SiGe3N4O2 in P1, #1; DFT-PBEsol; mixing energy relative to Ge2N2O and Si2N2O in the Cmc21 structure: 1.444 meV/atom